Computed values

At the r²SCAN+rVV10 with PBEsol's Born charges and ε∞ level, rutile TiO2 with 1 Y for Ti and 1 interstitial Li in 8 formula units (lowest arrangement found, stress-free, space group P1, the ideal rutile cell's axes a ≤ b, single domain at 0 K and fixed strain) (remark: this method missed its lab check; the cell is polar, so this may be a frozen ferroelectric's response; undoped rutile TiO2 comes out much too soft) shows a relative permittivity ε_r in the c direction from the D–E chord between ±1 MV/cm of 77.9, a polarization change ΔP from 0 to 1 MV/cm along the stiffer of the ±c directions of 6.27 μC/cm2, a stored energy per unit volume at 1 MV/cm applied along c in the stiffer sense of 3.05 J/cm³, a ΔP_c at 1 MV/cm (E ∥ c, softer sense) of 7.35 μC/cm2 and a capacitive energy density at a c-axis field of 1 MV/cm (dielectrically softer polarity) of 3.78 J/cm³.
According to PBEsol, perovskite-phase SrTiO3 ((111) film at 0% biaxial strain, space group Cc, pseudocubic axes a ≤ b ≤ c, single domain at 0 K and fixed strain) (remark: the same calculation in r2SCAN+rVV10 missed its lab check; functionals disagree on whether it's polar; seems to include a switch that may be irreversible; the cell is polar, so this may be a frozen ferroelectric's response; its symmetry isn't settled; omits the quantum motion that keeps real SrTiO3 non-polar) has an out-of-plane dielectric constant between fields of ±1 MV/cm of 340, a P_ind normal to the film (E = 1 MV/cm, stiffer sense) of 9.18 μC/cm2 and a capacitive energy density at 1 MV/cm (E ⊥ film plane, stiffer bias direction) of 4.04 J/cm³.
At the r²SCAN+rVV10 with PBEsol's Born charges and ε∞ level, perovskite SrTiO3 with 2 Ga for Ti and 1 O vacancy in 4 formula units (lowest arrangement found, stress-free, space group Amm2, pseudocubic axes a ≤ b ≤ c, single domain at 0 K and fixed strain) (remark: this method missed its lab check; omits the quantum motion that keeps real SrTiO3 non-polar) shows a b-axis large-signal dielectric constant κ for a ±1 MV/cm field swing of 71.6, a b-axis polarisation at 1 MV/cm relative to zero field of 6.25 μC/cm2 and a stored energy density U under an electric field of 1 MV/cm along b of 2.96 J/cm³.
At the r²SCAN+rVV10 with PBEsol's Born charges and ε∞ level, rutile-phase TiO2 containing 1 Zn and 2 Ta in place of Ti atoms per 8 formula units (most stable arrangement identified, unstressed, Imm2 (No. 44), ideal rutile frame with a ≤ b, mechanically clamped monodomain at 0 K) (remark: this method missed its lab check; functionals disagree on whether it's polar; the cell is polar, so this may be a frozen ferroelectric's response; undoped rutile TiO2 comes out much too soft) shows a relative permittivity ε_r in the c direction from the D–E chord between ±1 MV/cm of 131, a P_ind along c (E = 1 MV/cm) of 11.54 μC/cm2 and a charged energy density for a c-axis field of 1 MV/cm of 5.54 J/cm³.